| crystal | symmetry | method | result |
|---|---|---|---|
| monoclinic BaVI<sub>4</sub> | P2/m | r²SCAN+rVV10 | maximum local spin moment 2.669 μB |
| triclinic ordered CuBS<sub>0.5</sub>Se<sub>1.5</sub> | P1 | hybrid DFT (HSE06) | ΔH<sub>f</sub> -0.29 eV/atom |